First-principles data

1. PtCo₄W in F4̄3m, #216: PBEsol+DMFT largest lasting moment of a d shell in the paramagnet 0.521 μB, largest instantaneous moment of a d shell 1.535 μB, mass enhancement of the quasiparticles 1.731
2. AlTiNa₂Te₄ in P3̄m1, #164, 2/2 SL: PBEsol+DMFT largest lasting moment of a d shell in the paramagnet 0.678 μB, largest instantaneous moment of a d shell 1.668 μB, mass enhancement of the quasiparticles 1.684
3. Ni₂Co₂ZrMg in P4̄m2, #115, 2/2 SL: PBEsol+DMFT largest lasting moment of a d shell in the paramagnet 0.348 μB, largest instantaneous moment of a d shell 1.458 μB, mass enhancement of the quasiparticles 1.530
4. Al₂ZnCoSc₄ in R3̄m, #166: PBEsol+DMFT largest lasting moment of a d shell in the paramagnet 0.603 μB, largest instantaneous moment of a d shell 1.566 μB, mass enhancement of the quasiparticles 1.479
5. PdPtW in Imm2, #44: PBEsol+DMFT largest lasting moment of a d shell in the paramagnet 0.000 μB, largest instantaneous moment of a d shell 0.817 μB, mass enhancement of the quasiparticles 1.010
6. L12 Ir₃Ti in Pm3̄m, #221: PBEsol+DMFT largest lasting moment of a d shell in the paramagnet 0.037 μB, largest instantaneous moment of a d shell 1.565 μB, mass enhancement of the quasiparticles 1.015
7. Bi₂SnNi in P3m1, #156: PBEsol+DMFT largest lasting moment of a d shell in the paramagnet 0.112 μB, largest instantaneous moment of a d shell 0.972 μB, mass enhancement of the quasiparticles 1.278
8. Ca4Co3Ir3Pb2 in R-3m, 2 + 2 superlattice: PBEsol+DMFT (remark: doubtful: the cells may differ in a second way, such as a distortion that only some of them made, so their differences needn't come from the stated change) largest lasting moment of a d shell in the paramagnet 0.643 μB, mass enhancement of the quasiparticles 1.693
9. CoRuNb in P6₃/mmc, #194: PBEsol+DMFT largest lasting moment of a d shell in the paramagnet 0.148 μB, largest instantaneous moment of a d shell 1.724 μB, mass enhancement of the quasiparticles 1.244
10. B2 GaRh: PBEsol+DMFT largest lasting moment of a d shell in the paramagnet 0.053 μB, largest instantaneous moment of a d shell 1.172 μB, mass enhancement of the quasiparticles 1.086
11. Ni2AsSe2, sheet, two layers, turned 180°, Se over Se: PBEsol+DMFT largest lasting moment of a d shell in the paramagnet 0.070 μB, largest instantaneous moment of a d shell 1.042 μB, mass enhancement of the quasiparticles 1.167
12. Fe₂Sr₂As₂N in C2/m, #12: PBEsol+DMFT largest lasting moment of a d shell in the paramagnet 0.557 μB, largest instantaneous moment of a d shell 1.915 μB, mass enhancement of the quasiparticles 1.591
13. Pd₃Sc₂Y in P4/mmm, #123: PBEsol+DMFT largest lasting moment of a d shell in the paramagnet 0.024 μB, largest instantaneous moment of a d shell 0.745 μB, mass enhancement of the quasiparticles 1.006
14. beta-MoB₂ in R3̄m, #166: PBEsol+DMFT largest lasting moment of a d shell in the paramagnet 0.068 μB, largest instantaneous moment of a d shell 1.720 μB, mass enhancement of the quasiparticles 1.080
15. CuO in P4₂/mmc, #131: PBEsol+DMFT largest lasting moment of a d shell in the paramagnet 0.830 μB, largest instantaneous moment of a d shell 0.936 μB
16. Pt₂CrV in P4/mmm, #123, 2/2 SL: PBEsol+DMFT largest lasting moment of a d shell in the paramagnet 1.798 μB, largest instantaneous moment of a d shell 2.697 μB, mass enhancement of the quasiparticles 2.720
17. Pd₂FeMg in Pmmm, #47: PBEsol+DMFT (remark: not the ground state) largest lasting moment of a d shell in the paramagnet 2.809 μB, largest instantaneous moment of a d shell 2.900 μB
18. V₂HfP in Cmcm, #63: PBEsol+DMFT largest lasting moment of a d shell in the paramagnet 0.167 μB, largest instantaneous moment of a d shell 1.857 μB, mass enhancement of the quasiparticles 1.229
19. NiPtCo₂Fe₂ in P6/mmm, #191, 2/2 SL: PBEsol+DMFT largest lasting moment of a d shell in the paramagnet 1.821 μB, largest instantaneous moment of a d shell 2.385 μB
20. IrRh₃ in P6₃/mmc, #194: PBEsol+DMFT largest lasting moment of a d shell in the paramagnet 0.143 μB, largest instantaneous moment of a d shell 1.311 μB, mass enhancement of the quasiparticles 1.169
21. HfVSe2S2 in P-3m1, 2 + 2 superlattice: PBEsol+DMFT largest lasting moment of a d shell in the paramagnet 1.137 μB, largest instantaneous moment of a d shell 1.984 μB, mass enhancement of the quasiparticles 2.047
22. RhNiW in C2/m, #12, 2/2 SL: PBEsol+DMFT largest lasting moment of a d shell in the paramagnet 0.077 μB, largest instantaneous moment of a d shell 1.262 μB, mass enhancement of the quasiparticles 1.176
23. Pt₆CoFe in Fm3̄m, #225, 1/1 SL: PBEsol+DMFT largest lasting moment of a d shell in the paramagnet 2.913 μB, largest instantaneous moment of a d shell 3.067 μB
24. MnFe6Pt in Pmm2: PBEsol+DMFT largest lasting moment of a d shell in the paramagnet 2.868 μB, largest instantaneous moment of a d shell 3.220 μB
25. GaNiPdPt in Pmmm, #47: PBEsol+DMFT largest lasting moment of a d shell in the paramagnet 0.447 μB, largest instantaneous moment of a d shell 1.036 μB, mass enhancement of the quasiparticles 2.076
26. delta′-NbN in P6₃/mmc, #194: PBEsol+DMFT largest lasting moment of a d shell in the paramagnet 0.000 μB, largest instantaneous moment of a d shell 1.566 μB, mass enhancement of the quasiparticles 1.072
27. Fe2CoPt in I4/mmm: PBEsol+DMFT largest lasting moment of a d shell in the paramagnet 2.093 μB, largest instantaneous moment of a d shell 2.538 μB
28. RuFeK₂O₆ in R3̄m, #166, 2/2 SL: PBEsol+DMFT largest lasting moment of a d shell in the paramagnet 3.683 μB, largest instantaneous moment of a d shell 3.864 μB
29. PbRuNbLi in F4̄3m, #216: PBEsol+DMFT largest lasting moment of a d shell in the paramagnet 0.016 μB, largest instantaneous moment of a d shell 1.727 μB
30. Mn₄ZrLa in F4̄3m, #216, 1/1 SL: PBEsol+DMFT largest lasting moment of a d shell in the paramagnet 1.600 μB, largest instantaneous moment of a d shell 2.563 μB, mass enhancement of the quasiparticles 3.128
31. NiPtFe₄ in P6/mmm, #191: PBEsol+DMFT largest lasting moment of a d shell in the paramagnet 1.734 μB, largest instantaneous moment of a d shell 2.337 μB
32. ZrVCN in Pmma: PBEsol+DMFT largest lasting moment of a d shell in the paramagnet 0.264 μB, largest instantaneous moment of a d shell 1.780 μB, mass enhancement of the quasiparticles 1.306